Simulation summary

[r2SCAN+rVV10] 2-atom tungsten cluster on the (110) surface of silicon, each top Si atom capped by one H, most stable isomer identified, with any surface reaction (remark: this method missed its lab check; it reacts with the surface, and a lower structure may well be missing): Eb/n relative to isolated adatoms (positive = attractive) = 0.31 eV, energy per atom above the bulk-metal reference = 3.23 eV, average binding energy per atom of the supported cluster, free-atom reference (positive = bound) = 5.12 eV